DFT results

Ti2Ge in I4/mmm, (001) surface, 14.3 Å film by r²SCAN => electronic density of states near the Fermi level (within about 0.2 eV) 1.083 states/eV per atom
ZnMgS2 in I-42d, (110) face, thickness t = 7.8 Å by BLYP (remark: doubtful: it includes the strain energy of another functional's geometry) => surface energy 0.45 J/m2
Ga3AlSb4 in C2221, Ge substituting for Sb (next to 4 Ga), 1 in 16 by PBEsol => calculated widest gap in the density of states around EF 0.347 eV, calculated HOMO-LUMO gap 0.000 eV
PtCo2Ir in R-3m, (11-20) face, thickness t = 5.3 Å by r²SCAN => surface energy 2.30 J/m2
Fe2Cs4O5 in C2/c, neutral cesium vacancy (V_Cs) (6-fold site), 44-atom cell, chemical potentials of the pure elements by PBEsol (remark: not the ground state) => formation energy 1.63 eV
Hf2SrN3 in C2/m, chlorine-for-nitrogen substitution (Cl_N) (4-fold site), 1 out of 15 by PET-MAD-S 1.6 (machine-learned potential) => substitution energy 3.28 eV
CoTi, film, in (001) orientation,, thickness ~8 Å, Ir replacing the outermost Co atoms by vdW-DF-cx => electronic density of states near the Fermi level (within about 0.2 eV) 0.699 states/eV per atom
CaMn4Ge6 in I-42m by MACE-MPA-0 (machine-learned potential) => lowest zone-centre optic mode frequency (negative when imaginary) 50.26 1/cm
AlMgB4 in P6/mmm, tin-for-aluminum substitution (Sn_Al), 1 out of 4 by PBEsol => electronic density of states near the Fermi level (within about 0.4 eV) 0.101 states/eV per atom
CsClF6 in R-3, (11-20) face, thickness t = 3.9 Å by LDA => surface energy 0.19 J/m2
V3Se4 in P6_3/m, (0001) face, thickness t = 8.3 Å by LDA => WF 4.60 eV
α′-InAg3 by PBEsol+SOC (remark: doubtful) => electronic density of states near the Fermi level (within about 0.4 eV) 0.326 states/eV per atom
Cu2MgSr in P6_3/mmc, neutral carbon interstitial defect (C_i), 32 atoms per supercell by rev-vdW-DF2 => electronic density of states near the Fermi level (within about 0.4 eV) 0.471 states/eV per atom
Ti2Rh in I4/mmm, Lu substituting for Rh, 1 in 9 by HISS => electronic density of states near the Fermi level (within about 0.4 eV) 0.485 states/eV per atom
TlBr2I in P6_3/mmc by r²SCAN => unit-cell parameter a 5.244 Å, cell parameter along the c axis 16.69 Å
Ga2In2As3Sb in Pmm2, neutral gallium vacancy (V_Ga) (next to 4 As), 32 atoms per supercell by SCAN+rVV10 => calculated HOMO-LUMO gap 0.000 eV